Crystal; Space group; Functional; Result
Mn6TiO12; P-1; r²SCAN+U; "electron mass 21° off the [101] direction 1.4 m_e; electron mass 6° off the [1−1−1] direction 2.3 m_e; electron mass 10° off the [110] direction 3.4 m_e"
Sc3Zr3TiN8; R-3m; r2SCAN meta-GGA; ρ × λ (worst axis) 26.2 ×10⁻¹⁶ Ω m²
AgCuIn2Te4; I-4; r²SCAN+rVV10; "C11 62.0 GPa; C12 41.3 GPa; C13 41.3 GPa; C33 62.7 GPa; C44 23.6 GPa; C66 24.5 GPa"
VClF; C2/m; r²SCAN+U+rVV10; E_f -2.24 eV/atom